Simulation summary

GaAl2PAs2 [P3m1, No. 156] was studied in GFN1-xTB (tight binding), where its volume equals 22.1 Å³/atom.